Computed values

compound  symmetry  case  functional  remark  result
Si4O5N2 glass  -  one He atom, at the bottleneck of one simulation cell, within a ring of 7 Si, 3 N and 4 O, centered 2.21 Å from the nearest atom of the unperturbed glass, shortest contact He···O 2.33 Å  PBE0-D3(BJ) on r2SCAN+rVV10 geometries  not checked against measurements; a learned potential made the glass  barrier to permeation (highest point of the easiest path through the glass, relative to the free gas) 0.20 eV; barrier to diffusion (highest point of the easiest path through the glass, relative to the lowest site) 0.24 eV
InGaZnO4 in the amorphous phase  -  H atom (of a hydroxyl; nearest O at 0.989 and 1.70 Å; its O has Zn at 1.99 Å (which has 5 O), Ga at 2.01 Å (5 O), Zn at 2.25 Å (4 O)) at interstitial H (charge +1; as a hydroxyl; nearest metals Ga at 2.5 Å, Zn at 2.5 Å, Zn at 2.7 Å, Ga at 2.7 Å and Ga at 2.8 Å)  r2SCAN meta-GGA  such values missed their lab check, which had only other elements; a learned potential made the glass; includes a lasting rearrangement of the glass  quadrupole coupling C_Q of ²H 0.216 MHz; field-gradient asymmetry η 0.04
Pt(CH2CHCH2) adsorbed on Pt(111)  -  -  rev-vdW-DF2  -  shortest bond from adsorbate Pt to surface Pt 2.58 Å; shortest bond from adsorbate C to surface Pt 2.10 Å; longest C-H bond length within the adsorbate 1.10 Å; longest Pt-C bond length within the adsorbate 2.18 Å; longest C-C bond length within the adsorbate 1.48 Å
gas-phase reaction CoCp2 + Si(OH)(NH2)3 → Co(OSi(NH2)3)Cp + CpH  -  second reactant: a molecular model of a silanol on nitride; surface modeled: silicon nitride  PW6B95-D3(BJ)//ωB97X-D3(BJ)  not checked against measurements; another of the model's groups binds in the highest saddle, which may lie too low; part of the path wasn't followed, so the barrier may be higher  activation enthalpy at 298 K (from separated reactants, doublet path) 96.6 kJ/mol
face-centered cubic gold  -  B_i diffusion, path: the lowest for long-range travel  r2SCAN meta-GGA  -  migration barrier 0.61 eV
clean, distorted cubic TaN(100) surface  -  O atom (bonded to O, and to Ta of the surface; one of 2 alike) of intact adsorbed O2, areal coverage of 0.65 per square nanometer  r2SCAN+rVV10  the thin slab distorts; the surface is metastable, as it has a lower form; at best metastable, as a reacted form is lower  bond length O-O 1.46 Å; bond length O-Ta (to the surface) 1.98 Å; height above the adsorbate-free surface's top heavy atom 1.4 Å
AlN(0001) with its top Al layer fully capped by OH and H2O in a 3:1 ratio  -  surface O atom (bonded to 2 H and Al; donating an H bond to Cl, donating an H bond to O; level with the adsorbate-free surface's top heavy atom) beside reacted HfCl4 (split into Cl3Hf (on O) and Cl (with no bond to the surface)), areal coverage of 1.00 per square nanometer  r2SCAN ΔSCF on r2SCAN+rVV10 geometries  its lab check passed, but had no case like this; the slab has an unscreened polarization field; the surface is metastable, as it has a lower form; the slab's own field lowers the top's lines by roughly 0.55 eV against the substrate's; other products may be lower  core-level O 1s binding energy (from the vacuum level of the adsorbate-free surface, calibrated to one measured line) 537.70 eV
amorphous Ga-Zn oxide (Ga:Zn = 1:5)  -  Ga atom (neighbours O at 1.85, 1.86 and 1.92 Å; nearest metal Ga at 3.12 Å; 1.73 Å from the defect) with the most spin in its sphere at an O vacancy (charge +1; the missing O was bonded to 1 Ga and 2 Zn; nearest metals Ga at 1.7 Å, Zn at 1.9 Å, Zn at 2.3 Å, Zn at 3.3 Å and Zn at 3.6 Å)  HSE06 on r2SCAN geometries  a learned potential made the glass; the structure isn't a minimum in HSE06; this form is never the stable one in HSE06  net s spin on the atom (in its PAW sphere) 0.095 electrons; net p spin on the atom (in its PAW sphere) 0.108 electrons; net d spin on the atom (in its PAW sphere) 0.008 electrons
adsorbed W(C2H4)Cl4 on W(110)  -  -  optB88-vdW//rev-vdW-DF2  the same calculation in rev-vdW-DF2 missed its lab check; some starts fell apart, so it may be short-lived  formation energy (against W(s), CH4(g), HCl(g) and H2(g)) -4.41 eV
TaSi2  P6222  randomly placed Ta vacancies, 5.8 per 100 lattice sites, or 17% of the Ta sites  DFT (PBEsol)  -  root-mean-square displacement of the atoms from their lattice sites 0.10 Å; largest principal strain against the perfect crystal at equal volume (in any cell, uncertain by up to 2 points) 0.7 %
isolated neutral Ag–Ag atom pair  -  ΔE = E_pair − ΣE_atom, lowest electronic state identified  scalar-relativistic MP2  not checked against measurements  interaction energy (1.1 Å apart) 157.0 eV; interaction energy (1.2 Å apart) 102.8 eV; interaction energy (1.3 Å apart) 66.81 eV; interaction energy (1.4 Å apart) 42.68 eV; interaction energy (1.5 Å apart) 27.13 eV; interaction energy (1.6 Å apart) 16.63 eV
α-quartz SiO2  P3221  Mg on Si's site next to a vacancy of O, charge -1, spin 1/2, about C1 symmetry, nucleus: O with 1 Si at 1.56 Å and 1 Mg at 1.84 Å, 3.38 Å from the atom with the most spin  r2SCAN on HSE06 geometries  -  quadrupole coupling eQVzz/h of ¹⁷O -2.41 MHz; net spin on the atom (in its Voronoi cell) 0.023 electrons